formula  symmetry  theory  pressure coefficient dω/dp of the highest optical phonon [cm-1/GPa]  γ_i of the highest-frequency mode  minimum mode Grüneisen parameter for frequencies at or above 50 cm-1  bulk modulus [GPa]
In7AlAs8  F-43m  r2SCAN+rVV10  8.0  1.54  -2.3  62